Formula, System, Theory, Remark, Result
gas-phase reaction VBr4 → VBr3 + Br, -, r2SCAN-D4//PBE0-D3(BJ), the program warned about an electronic state, ΔH_diss(298 K) of the bond 275.3 kJ/mol
CH₃C(CH)O* on Al-terminated RuAl(100), -, optB88-vdW//rev-vdW-DF2, the same calculation in rev-vdW-DF2 missed its lab check, "formation energy (gas-phase references: CH₄, H₂O, H₂) 1.59 eV"
"amorphous SiO2 with 4.1 OH per nm², carrying the product of O-H* + RuCp2 → O-Ru(C5H5)* + CpH", "reaction Ru(C5H5)* + H2 → RuH* + CpH, 1.45 nm² cell", rev-vdW-DF2//r2SCAN+rVV10, not checked against measurements; a lower path may exist; a structure isn't fully relaxed; one patch of a glass that a learned potential made; the precursor's own reaction is doubtful; the slab has a lower form, Ea from the adsorbed state 1.29 eV; transition-state energy referenced to the reactants at infinite separation 0.97 eV
diamond (C), "substitutional lithium (Li(C)), in its lowest form at each charge", HSE06, the spin is unsure, "Fermi level above EV at which the stable charge state changes between +1 and 0, for a hydrostatic volume change of -1.5% 0.966 eV; Fermi level above EV at which the stable charge state changes between +1 and 0, for a hydrostatic volume change of +1.5% 0.948 eV; Ev-referenced +1/0 charge-state transition energy at -2% biaxial strain in the (001) plane, most favourable orientation 0.851 eV; Ev-referenced +1/0 charge-state transition energy at +2% biaxial strain in the (001) plane, most favourable orientation 0.705 eV; defect level E(+1/0) − Ev in the most stable orientation, uniaxially stressed along [110] to -1% strain 0.946 eV; defect level E(+1/0) − Ev in the most stable orientation, uniaxially stressed along [110] to +1% strain 0.923 eV"